Computed values

formula & symmetry & theory & remark & result \\
\hline
In$_3$BNP$_3$ & Cm & DFT-r2SCAN & - & density ρ 5.102 g cm⁻³; average nearest-neighbour interatomic distance 1.996 Å; lattice parameter along the a axis 7.558 Å; lattice constant b 7.668 Å; unit-cell edge length c 6.309 Å; ∠(a, c) of the conventional cell 124.6 deg \\
ordered Sr$_3$Si$_{0.5}$Ge$_{0.5}$N$_3$ & R3 & DFT-r2SCAN & - & density ρ 4.526 g cm⁻³; average nearest-neighbour interatomic distance 2.162 Å; lattice parameter along the a axis 9.627 Å; unit-cell edge length c 9.743 Å; average distance between Ge and its 3 nearest neighbours 1.946 Å; average distance between Si and its 3 nearest neighbours 1.767 Å \\
ordered ScSbSe$_{0.75}$S$_{0.25}$ & I4mm & DFT-r2SCAN & - & density ρ 5.674 g cm⁻³; average nearest-neighbour interatomic distance 2.743 Å; lattice parameter along the a axis 5.711 Å; unit-cell edge length c 16.80 Å; average distance between S and its 5 nearest neighbours 2.861 Å; average distance between Se and its 5 nearest neighbours 2.883 Å \\
Al4InGaN2As4 & Cm & DFT-r2SCAN & - & density ρ 4.490 g cm⁻³; average nearest-neighbour interatomic distance 2.168 Å; lattice parameter along the a axis 19.68 Å; lattice constant b 3.740 Å; unit-cell edge length c 6.594 Å; ∠(a, c) of the conventional cell 109.1 deg \\
PbCd3SeS3 & Cm & DFT-r2SCAN & - & density ρ 5.528 g cm⁻³; average nearest-neighbour interatomic distance 2.584 Å; lattice parameter along the a axis 15.12 Å; lattice constant b 4.304 Å; unit-cell edge length c 7.007 Å; ∠(a, c) of the conventional cell 108.5 deg \\
ordered Hf$_{0.25}$Zr$_{0.75}$SeH$_2$ & R3m & DFT-HSE06 & - & density ρ 6.654 g cm⁻³; average nearest-neighbour interatomic distance 2.171 Å; lattice parameter along the a axis 6.978 Å; unit-cell edge length c 13.78 Å; average distance between Hf and its 6 nearest neighbours 2.086 Å; average distance between Zr and its 6 nearest neighbours 2.098 Å \\
Pd$_5$AuCu$_4$ & Amm2 & DFT-r2SCAN & - & density ρ 11.81 g cm⁻³; average nearest-neighbour interatomic distance 2.605 Å; lattice parameter along the a axis 3.966 Å; lattice constant b 3.968 Å; unit-cell edge length c 17.57 Å; average distance between Au and its 12 nearest neighbours 2.754 Å \\
tellurium disulfide & C2 & r2SCAN+D3(BJ) & - & density ρ 3.907 g cm⁻³; average nearest-neighbour interatomic distance 2.207 Å; average distance between S and its 2 nearest neighbours 2.270 Å; average distance between Te and its 2 nearest neighbours 2.460 Å \\
Au$_2$Ag$_8$InSn & P-1 & DFT-PBEsol & - & density ρ 11.78 g cm⁻³; average nearest-neighbour interatomic distance 2.859 Å; lattice parameter along the a axis 5.077 Å; lattice constant b 6.435 Å; unit-cell edge length c 7.122 Å; average distance between In and its 12 nearest neighbours 2.918 Å \\
Sb4O2S2TeSe & Cm & r2SCAN+D3(BJ) & - & density ρ 5.522 g cm⁻³; average nearest-neighbour interatomic distance 2.331 Å; lattice parameter along the a axis 11.52 Å; lattice constant b 4.094 Å; unit-cell edge length c 10.37 Å; ∠(a, c) of the conventional cell 103.7 deg \\
FePd4Co3Pt & Cm & DFT-PBEsol & - & density ρ 12.00 g cm⁻³; average nearest-neighbour interatomic distance 2.577 Å; lattice parameter along the a axis 8.306 Å; lattice constant b 3.776 Å; unit-cell edge length c 7.900 Å; ∠(a, c) of the conventional cell 107.5 deg \\
Mo$_3$Ga$_2$B$_2$ & Immm & DFT-r2SCAN & - & density ρ 8.538 g cm⁻³; average nearest-neighbour interatomic distance 2.173 Å; lattice parameter along the a axis 3.295 Å; lattice constant b 3.622 Å; unit-cell edge length c 14.63 Å; average distance between B and its 2 nearest neighbours 1.947 Å \\
HfNb$_2$MoO$_6$ & R3 & DFT-r2SCAN & - & density ρ 7.898 g cm⁻³; average nearest-neighbour interatomic distance 2.078 Å; lattice parameter along the a axis 5.020 Å; unit-cell edge length c 16.07 Å; average distance between Nb and its 6 nearest neighbours 2.127 Å \\
ordered Ba$_{0.5}$Sr$_{0.5}$PtIn$_2$ & P-1 & DFT-PBEsol & - & density ρ 9.003 g cm⁻³; average nearest-neighbour interatomic distance 2.862 Å; lattice parameter along the a axis 5.975 Å; lattice constant b 8.730 Å; unit-cell edge length c 9.138 Å; average distance between Ba and its 13 nearest neighbours 3.488 Å \\
ordered Sc$_2$Se$_{1.5}$Te$_{1.25}$S$_{0.25}$ & Pm & HSE06+D3 & - & density ρ 4.663 g cm⁻³; average nearest-neighbour interatomic distance 2.704 Å; lattice parameter along the a axis 6.844 Å; lattice constant b 3.958 Å; unit-cell edge length c 19.91 Å; ∠(a, c) of the conventional cell 96.75 deg \\
Pb2CN2BrCl & Cm & DFT-r2SCAN & - & density ρ 5.981 g cm⁻³; average nearest-neighbour interatomic distance 2.103 Å; lattice parameter along the a axis 9.789 Å; lattice constant b 4.182 Å; unit-cell edge length c 7.791 Å; ∠(a, c) of the conventional cell 97.29 deg \\
ordered GaP$_{0.4}$As$_{0.4}$Sb$_{0.2}$ & Cm & DFT-r2SCAN & - & density ρ 4.968 g cm⁻³; average nearest-neighbour interatomic distance 2.418 Å; lattice parameter along the a axis 13.29 Å; lattice constant b 4.011 Å; unit-cell edge length c 9.828 Å; ∠(a, c) of the conventional cell 119.5 deg \\
Pb2SnSTeSe & Cm & DFT-PBEsol & - & density ρ 7.514 g cm⁻³; average nearest-neighbour interatomic distance 2.946 Å; lattice parameter along the a axis 22.34 Å; lattice constant b 4.309 Å; unit-cell edge length c 7.519 Å; ∠(a, c) of the conventional cell 109.5 deg \\
Au$_4$Cu$_2$Li$_2$Zn & C2/m & DFT-r2SCAN & - & density ρ 12.38 g cm⁻³; average nearest-neighbour interatomic distance 2.637 Å; lattice parameter along the a axis 11.82 Å; lattice constant b 3.917 Å; unit-cell edge length c 6.101 Å; ∠(a, c) of the conventional cell 109.2 deg \\
ordered Cu$_4$Si$_{0.5}$Ge$_{0.5}$ & P4/m & DFT-r2SCAN & - & density ρ 8.530 g cm⁻³; average nearest-neighbour interatomic distance 2.502 Å; lattice parameter along the a axis 5.680 Å; unit-cell edge length c 3.676 Å; average distance between Ge and its 12 nearest neighbours 2.583 Å; average distance between Si and its 12 nearest neighbours 2.536 Å \\
Zn4SnGeSi2As8 & P1 & DFT-r2SCAN & - & density ρ 5.032 g cm⁻³; average nearest-neighbour interatomic distance 2.389 Å; lattice parameter along the a axis 6.937 Å; lattice constant b 6.944 Å; unit-cell edge length c 8.049 Å; average distance between Ge and its 4 nearest neighbours 2.510 Å \\
Pt8Zn4SiGe3 & Cm & DFT-r2SCAN & - & density ρ 12.95 g cm⁻³; average nearest-neighbour interatomic distance 2.495 Å; lattice parameter along the a axis 10.96 Å; lattice constant b 7.509 Å; unit-cell edge length c 8.449 Å; ∠(a, c) of the conventional cell 130.3 deg \\
Fe$_9$S$_8$ & Fm-3m & DFT-PBEsol & doubtful & density ρ 5.530 g cm⁻³; average nearest-neighbour interatomic distance 2.153 Å; lattice parameter along the a axis 9.697 Å; average distance between S and its 4 nearest neighbours 2.183 Å \\
ordered MgHfSb$_{0.75}$As$_{0.25}$ & Amm2 & DFT-r2SCAN & - & density ρ 7.774 g cm⁻³; average nearest-neighbour interatomic distance 2.859 Å; lattice parameter along the a axis 6.044 Å; lattice constant b 6.060 Å; unit-cell edge length c 14.60 Å; average distance between Sb and its 9 nearest neighbours 3.008 Å \\